First-principles data

Crystal	Symmetry	System	Functional	Volume per atom [Å³ per atom]
ZrTa$_2$W$_8$	C2/m, #12	-	GGA-PBEsol	16.4
CCl2Se4	Pna21	-	HSE06+D3	27.1
Mg$_2$Ti$_4$CN	P$\bar{3}$m1, #164	-	r²SCAN	15.0
ordered Cd$_{0.5}$Hg$_{0.5}$S	R3m, #160	(10$\bar{1}$0) biaxial strain, ε = -0.75%	HSE	25.5